DFT results

Q: What does HSE06 give for Ga3Al2P2Sb3 (R3m)?
A: The calculated bandgap energy is 0.85 eV.

Q: What does PBEsol give for NaFeS3 (R-3) (+1% biaxial strain in the (0001) plane)?
A: The calculated bandgap energy is 0.00 eV.

Task: estimate the HISS result for WTiRuNi (Pmmm).
Answer: calculated bandgap energy 0.00 eV

Task: estimate the B3PW91 result for KCO2H (Cmcm).
Answer: calculated bandgap energy 6.38 eV

Task: estimate the PBEsol result for InGaNAs (Pm).
Answer: calculated bandgap energy 0.00 eV

Task: estimate the M08-HX result for KZn2GaSe4 (I-4).
Answer: calculated bandgap energy 3.93 eV

Q: What does r²SCAN give for Cs5AuO2Te (P4/mmm)?
A: The calculated bandgap energy is 1.39 eV.

Task: estimate the PBEsol result for HfSnO4 (C2/c) (-0.75% isotropic strain within the (100) plane).
Answer: calculated bandgap energy 3.17 eV

Task: estimate the HSE06 result for Ba4Pd4Te3Se (Imm2) (+1% isotropic strain within the (010) plane).
Answer: calculated bandgap energy 0.58 eV

Measurements on LiNbO3 (R3c) at ambient pressure find an optical gap of 3.7 eV (single crystal).
Q: What does HSE06 give for ferroelectric LiNbO3 (P = 12 GPa)?
A: The calculated bandgap energy is 5.22 eV.

Task: estimate the HSE06 result for GaAl6BN8 (F-43m) (at 3 GPa).
Answer: calculated bandgap energy 4.50 eV

Q: What does HSE03 give for Ba2Y2AsP (Imma)?
A: The calculated bandgap energy is 0.00 eV.

Task: estimate the revTPSS result for MoSi (P4/nmm) (lattice parameters set to MoAl values).
Answer: calculated bandgap energy 0.00 eV

Task: estimate the HSE06 result for Ba2La4SO7 (R3m) (+3% isotropic strain within the (0001) plane).
Answer: calculated bandgap energy 4.62 eV

Task: estimate the PBEsol+U result for Cs2Cu2Cl2IBr (Amm2) (uniaxial [001] strain of +4.5%, laterally clamped).
Answer: calculated bandgap energy 2.36 eV

Q: What does HSE06 give for Y6BiO12 (R-3) (-1.5% isotropic strain within the (11-20) plane)?
A: The calculated bandgap energy is 0.00 eV.